Calculated properties

Task: estimate the r²SCAN result for an O atom (bonded to 2 In, 1 Ga and 1 Zn; 3.31 Å from the defect) at an O vacancy holding two H (charge 0; as two H on metals; the missing O was bonded to 3 In and 1 Ga; nearest metals Ga at 1.7 Å, In at 2.1 Å, In at 2.3 Å, In at 2.6 Å and Zn at 3.4 Å) in InGaZnO₄ with an amorphous structure (remark: such values missed their lab check; a learned potential made the glass).
Answer: ¹⁷O QCC (C_Q) 2.27 MHz and quadrupolar asymmetry 0.73

Q: What does r²SCAN with spin–orbit coupling give for CuTi₅Sb₃ [P6₃/mcm] (cell and coordinates from the r²SCAN meta-GGA)?
A: The Sharvin conductance per unit area through the (0001) plane is 0.436 ×10¹⁵ S/m², the Sharvin conductance per unit area through the (10-10) plane is 0.249 ×10¹⁵ S/m², the Sharvin conductance per unit area through the (11-20) plane is 0.252 ×10¹⁵ S/m² and the Sharvin conductance per unit area through the (10-11) plane is 0.388 ×10¹⁵ S/m².

Q: What does PBEsol ΔSCF on r²SCAN+rVV10 geometries give for an S atom (in C2H5S; bonded to C, and to 3 Rh of the surface) of reacted EtSH (split into C2H5S (on Rh) and H (on Rh)) on pristine rhodium (111) substrate (coverage = 1.01/nm2) (remark: its lab check passed, but had no case like this; other products may be lower)?
A: The sulfur 2p3/2 electron binding energy below the Fermi level after calibration against a single experimental peak is 162.99 eV.

Task: estimate the rev-vdW-DF2 result for a pair of identically oriented H-MoTe₂ monolayers gliding over each other from AbA BcB to AbA CaC stacking (biaxial strain of +2%, stacking sequence read from the bottom up, capital letters denote anions) (remark: not checked against measurements; sensitive to the choice of valence shells).
Answer: energy per unit area required to separate the layers 22.48 meV Å⁻², energy barrier for interlayer sliding 25.09 meV per unit cell, sliding energy barrier per unit area 2.244 meV Å⁻² and theoretical shear strength for interlayer slip 550 MPa